Simulation summary

cubic TiNbMo2 [Fm-3m]
functional: DFT (PBEsol)
volume: 15.8 Å³/atom

zinc-blende BAs, biaxial ε_∥ = +1.5%, (001) plane
functional: revPBE
hole mass (harmonic mean over directions): 0.221 m_e